Simulation summary

Task: estimate the HSE06 result for Co₂CuAl [I4/mmm, #139] (remark: doubtful: the cell isn't fully relaxed).
Answer: magnetization M 1.0 μB per atom

Task: estimate the optPBE-vdW result for WRh₂Al [I4/mmm, #139].
Answer: resistivity–mean free path product in the basal plane 7.658 10⁻¹⁶ Ω m² and ρλ along the c-axis 9.577 10⁻¹⁶ Ω m²

Task: estimate the r2SCAN result for Cr₃Fe₃Ir₂N₂ [Fmmm, #69] (remark: doubtful: the run may have ended in a false, metastable or unconverged electronic or spin state).
Answer: atomic volume 12 Å³ per atom

Q: What does LDA give for LiTaN2 [I-42d]?
A: The calculated direct band gap is 2.405 eV.

Task: estimate the LDA result for ullmannite-type IrBiTe.
Answer: atomic volume 22 Å³ per atom

Q: What does PET-OMAD-S (machine-learned potential) give for ordered Cd₀.₂₅Zn₀.₇₅Se [R3m, #160] (at 3 GPa)?
A: The minimum optical phonon frequency ω_min at the Γ point (imaginary modes negative) is 29.90 cm⁻¹.

Q: What does OFR2 give for Cd₂InN [R-3m, #166]?
A: The atomic volume is 19 Å³ per atom.

Q: What does r2SCAN give for Lu2BiAsO8 [C2]?
A: The formation energy from the elements is -2.4 eV/atom.